Crystal; Symmetry; Functional; Remark; Result
triclinic Ge4RuP4; P1, no. 1; DFT (PBEsol); doubtful; electron effective mass m* 0.22 m_e
rhombohedral BaPdZnIn; R3m, no. 160; r2SCAN-L; -; mean atomic volume 27.1 A^3/atom